Computed values

| Compound | Symmetry | Case | Functional | Electron work function [eV] |
|---|---|---|---|---|
| CaBa2Ge2N2(10-1) slab | P21/m | - | r2SCAN | 2.33 |
| Sc2YO4(130) slab | Cmcm | - | r2SCAN | 2.64 |
| γ-CuTi(102) slab | P4/nmm | - | r2SCAN | 4.24 |
| Ho2Mg3Ni2 | Cmmm | (061) surface, no spin | r2SCAN | 3.50 |
| Be2AuRu(331) slab | Fm-3m | - | r2SCAN+rVV10 | 4.98 |
| BaSn2 | P-3m1 | (10-11) surface | r2SCAN | 3.40 |
| Al2Co3Fe(103) slab | P4/mmm | - | r2SCAN | 4.89 |
| Y2LaGe4(114) slab | Immm | - | r2SCAN | 3.47 |
| Y3Sb2Te(10-12) slab | P-3m1 | - | r2SCAN | 3.23 |
| DyMnFe | Imma | (001) surface | r2SCAN | 3.05 |
| Ir3Si(101) slab | I4/mcm | - | r2SCAN | 5.09 |
| MgHf4N5 | I4/m | (310) surface | r2SCAN | 1.94 |
| W4Ta5(110) slab | I4/mmm | - | r2SCAN | 4.85 |
| AuSe4S2Br2(1-10) slab | P-1 | - | r2SCAN+rVV10 | 5.47 |
| D019 SnFe3(10-10) slab | - | - | r2SCAN | 4.52 |
| Ta6CN(10-12) slab | P-31c | - | r2SCAN | 3.66 |